Calculated properties

orthorhombic cadmium zinc sulfide (CdZnS2) (space group Pmn21), (110) facet, slab thickness = 10.2 Å
functional: N12-SX
calculated Eg: 2.93 eV

orthorhombic potassium cadmium fluoride (KCd2F5) (space group Immm)
functional: DFT-r2SCAN
cell parameter a: 3.482 Å
lattice parameter b: 5.677 Å
unit-cell parameter c: 11.81 Å

MgSiO3 post-perovskite (space group Cmcm)
functional: r²SCAN+rVV10
calculated largest gap near EF: 6.041 eV
calculated HOMO-LUMO gap: 6.041 eV
measured: MgSiO3 (enstatite, Pbca): band gap = 8.8 eV (300 K, normal-incidence specular reflectance)

tetragonal Li2RbSbSe4 (space group I-42m), Kr_i^×, 64 atoms per supercell
functional: DFT-HSE06
calculated largest gap near EF: 2.280 eV
calculated HOMO-LUMO gap: 2.280 eV

orthorhombic AsOF (space group Pna21), Vac_O^×, relative to the pure elements, supercell of 24 atoms
functional: HSE06+D3(BJ)
remark: doubtful: it includes the strain energy of another functional's geometry
defect formation enthalpy ΔHf: 3.23 eV

orthorhombic intermetallic Ca2Au4Zn3Ga (space group C222), Ag_Au (site 3 of 3), 1 out of 12
functional: v2-sregTM
remark: doubtful: the cells may differ in a second way, such as a distortion that only some of them made, so their differences needn't come from the stated change
DOS within ~0.4 eV of EF: 0.417 states/eV per atom

orthorhombic intermetallic Ta2NbWCo2 (space group Fmm2)
functional: DFT-PBEsol
DOS within ~0.4 eV of EF: 0.910 states/eV per atom

SrPt5 (space group P6/mmm)
functional: DFT-PBEsol
DOS within ~0.4 eV of EF: 0.680 states/eV per atom

monoclinic sodium gallium iodide (Na2GaI3) (space group C2/m), Cl_I (site 1 of 2), 1 out of 15
functional: DFT-HSE06
cell parameter a: 7.971 Å
lattice parameter b: 13.85 Å
unit-cell parameter c: 4.596 Å
average bond length at the dopant site (6 nearest neighbors): 3.037 Å
change in average atomic volume: -1.982 %

PtNi2Cu5 (space group Pbam), Ag substituting for Ni, 1 in 8
functional: DFT-PBEsol
DOS within ~0.4 eV of EF: 0.773 states/eV per atom

monoclinic Hg6Cd9Te2Se13 (space group Cm), well-separated dopants
functional: MS0
calculated HOMO-LUMO gap: 0.129 eV

trigonal GeSb4S7 (space group P-3m1), Cu_Ge, 1 out of 4
functional: r²SCAN+rVV10
remark: doubtful
substitution energy E_sub: 0.37 eV

orthorhombic intermetallic Nb5Fe (space group Cmmm), (100) facet, slab thickness = 4.5 Å
functional: DFT-r2SCAN
magnetic moment per atom: 0.03 μB per atom

orthorhombic manganese cobalt oxide (MnCoO4) (space group Imma), (110) facet, slab thickness = 8.0 Å
functional: HISS
magnetic moment per atom: 0.67 μB per atom

rhombohedral magnesium mercury sulfide (MgHgS2) (space group R-3m), Mg_Hg^×, relative to the pure elements, supercell of 28 atoms
functional: PET-OMAD-S (machine-learned potential)
defect formation enthalpy ΔHf: -0.86 eV

monoclinic Tl2HSBr (space group P21/m), (100) facet, slab thickness = 6.0 Å
functional: DFT-HSE06
surface energy σ: 0.04 J/m2

orthorhombic calcium zinc aluminum silicide (CaZn2AlSi) (space group Imm2), (010) facet, slab thickness = 12.3 Å
functional: DFT-PBEsol
calculated Eg: 0.00 eV

monoclinic PtSn3S7Se (space group Cm), In_Sn (next to 6 S), 1 out of 6
functional: DFT (LDA)
remark: doubtful
net spin magnetization integrated over the cell: 0.200 Bohr magnetons
largest local spin magnetic moment μ_spin: 0.045 Bohr magnetons

TaRh2Ni (space group I4/mmm), (100) surface, 3.9 Å film
functional: DFT-PBEsol
surface energy σ: 2.71 J/m2

MgMn2O8 (space group P-3m1)
functional: r²SCAN+rVV10
remark: doubtful
direction-averaged hole mass mh (harmonic mean): 2.453 m_e

triclinic intermetallic Ba2Sr2Ca3 (space group P-1), (001) facet, slab thickness = 17.4 Å
functional: r²SCAN+SOC
calculated Eg: 0.00 eV

orthorhombic intermetallic ZrNi6Pt2 (space group Immm)
functional: DFT-r2SCAN
average bond length from Ni to its 12 closest atoms: 2.615 Å

intermetallic Ti2W3, (0001)-oriented slab, t_film ≈ 9 Å, surface ∥ parent {111}_cubic, outermost Ti → Ge
functional: DFT (LDA)
calculated Eg: 0.00 eV

tetragonal intermetallic MgPt2In (space group P4/mmm), Pb_In, 1 out of 8
functional: SG4
DOS within ~0.4 eV of EF: 0.301 states/eV per atom

monoclinic LuYGe2O7 (space group C2), S_O (site 3 of 4), 1 out of 21
functional: DFT-HSE06
cell parameter a: 7.043 Å
lattice parameter b: 9.082 Å
unit-cell parameter c: 4.982 Å
average bond length at the dopant site (2 nearest neighbors): 2.222 Å
change in average atomic volume: 1.914 %

tetragonal intermetallic Hf5VRu4 (space group P4/mmm), (110) facet, slab thickness = 4.5 Å
functional: DFT-HSE06
remark: not the ground state; doubtful
work function: 3.92 eV

tetragonal calcium scandium rhodium phosphide (Ca2ScRh7P3) (space group I-4m2), La_Ca, 1 out of 4
functional: DFT-r2SCAN
cell parameter a: 4.018 Å
unit-cell parameter c: 26.33 Å
average bond length at the dopant site (15 nearest neighbors): 3.111 Å
change in average atomic volume: 1.326 %

monoclinic PdSe2O5 (space group C2/c)
functional: DD-r²SCANH
calculated largest gap near EF: 3.601 eV
calculated HOMO-LUMO gap: 3.601 eV

tetragonal LuSi2NbO8 (space group I-4)
functional: EV93
calculated largest gap near EF: 2.883 eV
calculated HOMO-LUMO gap: 2.883 eV

monoclinic HgCu2SiSSe3 (space group Cm)
functional: MS-PBEl
calculated Eg: 0.31 eV

M-YTaO4 (space group C2/c), (110) surface, 4.7 Å film
functional: r²SCAN+rVV10
surface energy σ: 1.40 J/m2

calcium cobalt silicide (CaCo2Si2), (100)-oriented slab, thickness t ≈ 10 Å
functional: DFT-r2SCAN
DOS within ~0.2 eV of EF: 0.612 states/eV per atom